First-principles data

[r2SCAN] Mg2IrTcO6 (space group R3): volume = 10.4 Å³ per atom
[rev-vdW-DF2] As2Se (space group C2/m): volume = 23.6 Å³ per atom